DFT results

Q: What does RPBE + defect scattering theory give for CaAl<sub>2</sub> [Fd-3m] (remark: not checked against measurements; this defect holds the excess only below a site fraction of about 9e-08 at 400 °C)?
A: The Δρ<sub>0</sub> per at.% excess Ca, Al-vacancy-compensated, dilute limit is 45.9 μΩ·cm.